* amorphous Se34As27Ge21Si18: r2SCAN+rVV10 (remark: a learned potential made the glass; this method failed its lab check; its conductivities tend to be low) thermal conductivity (Allen-Feldman, 100 K) 0.165 W/mK, thermal conductivity (Allen-Feldman, 150 K) 0.178 W/mK, thermal conductivity (Allen-Feldman, 200 K) 0.184 W/mK, thermal conductivity (Allen-Feldman, 250 K) 0.187 W/mK, thermal conductivity (Allen-Feldman, 400 K) 0.190 W/mK, thermal conductivity (Allen-Feldman, 500 K) 0.191 W/mK